Calculated properties

* tetragonal CaIrAl₃Ga₃ in P4mm: DFT-LDA (remark: doubtful: it includes the strain energy of another functional's geometry) mixing energy relative to CaIrGa₆ and CaIrAl₆ in the P4/mmm structure -33.44 meV atom⁻¹